Q: What does HSE06 give for a defect pair of a fluorine atom occupying an oxygen lattice site and a gallium atom occupying an aluminum lattice site (FO–GaAl) in theta-aluminium oxide (defect charge 0, electron spin 1/2, Al site with 4 bonds to O averaging 1.77 Å plus O site with 3 bonds to Al averaging 1.83 Å, symmetry close to Cs) (remark: this charge is never the stable one)?
A: The net spin on all the Al atoms is 0.06 electrons, the net spin on all the F atoms is 0.12 electrons, the net spin on all the Ga atoms is 0.45 electrons and the net spin on all the O atoms is 0.36 electrons.